Formula  Space group  Theory  Calculated least direct gap [eV]  Calculated band gap with spin-orbit coupling [eV]
Tl3VO4  Imm2  HSE06  3.58  3.23